Simulation summary

When the reaction Ru(acac)3(g) + BH3(g) → Ru(s) + BH2OC(CH3)(CHC(CH3)(O))(g) + 1/5 CHCCHCO(g) + 2.433 CH3CHCH2(g) + 19/10 CO2(g) (acac: acetylacetonate) is calculated with ωB97M-V with measured sublimation enthalpies (remark: this method missed its lab check), the heat of reaction at 298 K (ΔH) is -1.67 eV.

When the reaction MoCp2Cl2(g) + CH3OH(g) → Mo(s) + 2 CpH(g) + CO(g) + 2 HCl(g) is calculated with ωB97M-V with measured sublimation enthalpies (remark: this method missed its lab check), the heat of reaction at 298 K (ΔH) is 1.48 eV.

When deposition of solid W from gaseous W(CO)6 and HCOOH by W(CO)6 + 6 HCOOH → W + 6 CO2 + 6 CO + 6 H2, with all other species gaseous is calculated with ωB97M(2) with measured sublimation enthalpies (remark: the same calculation in ωB97M-V missed its lab check), the heat of reaction at 298 K (ΔH) is 2.53 eV.

We ran CCSD(T) with measured sublimation enthalpies and rev-vdW-DF2's formation energy of the solid on the reaction Ti(N(CH3)2)2Cl2(g) + 2 SiHCl3(g) + 2 H2(g) → TiSi2(s) + 2 CH3NCH2(g) + 8 HCl(g) and found that its heat of reaction at 298 K (ΔH) is 8.16 eV.